First-principles data

With PBEsol ΔSCF on r2SCAN+rVV10 geometries, we obtain for a V atom (in C6H18N3V; bonded to 3 N, and to O of the surface) of the adsorbed product of the step O-H* + V(NMe2)4 → O-V(NMe2)3* + HNMe2 on α-cristobalite SiO2(101) with 4.9 single silanols per nm² (coverage 0.61 per nm²) (remark: its lab check passed, but had no case like this; its calibration, in a metal, may not carry over; the product may have lower forms; about the mean of a spin-split line; less sure for a transition metal in a compound) a V 2p3/2 binding energy (referenced to the vacuum level of the adsorbate-free surface, calibrated to one measured line) of 519.87 eV.